Calculated properties

Compound  Theory  Interfacial energy σ [J/m2]
interface between Ni2Ge and Ge(110)  r2SCAN  0.78
interface between ZrSi and Si(111), with interfacial Te  r2SCAN  1.12
WB2 on α-Ga2O3(0001)  r2SCAN  0.71
interface between YPt2 and GaAs(001)  r2SCAN  0.38
interface between BeAu and ZnO(0001)  r2SCAN  -3.22
interface between HfOs and 3C-SiC(001)  r2SCAN  1.76
interface between ScPd and ZnS(001)  r2SCAN  -1.00
Ti5Si3 on Si(111), with segregated Sb  r2SCAN  1.17
Ru2Si on α-Ga2O3(11-20)  r2SCAN  0.01
interface between AuZn and GaN(0001)  r2SCAN  1.15
WB2 on InGaP2(110)  r2SCAN  1.58
interface between TiSi and Si(001), with interfacial Hf  r2SCAN  1.22
Tm on GaSb(001)  r2SCAN  -2.47
interface between Ti2AlC and AlN(000-1)  r2SCAN  -0.11
interface between SrSi and Si(001), with interfacial F  r2SCAN  -0.77
TaPt2 on diamond(001)  r2SCAN  4.30
interface between Ni2Ga3 and 3C-SiC(001)  r2SCAN  2.12
PtPb4 on 6H-SiC(0001)  r2SCAN  1.50
interface between PtGe and c-BN(001)  r2SCAN  4.62
interface between YGa2 and Si(111)  r2SCAN  0.40
interface between Pb and Si(001)  r2SCAN  0.86
interface between CoSi and diamond(111)  r2SCAN  3.46
interface between RuZn3 and diamond(001)  r2SCAN  3.95
interface between ScPt and GaSb(110)  r2SCAN  0.38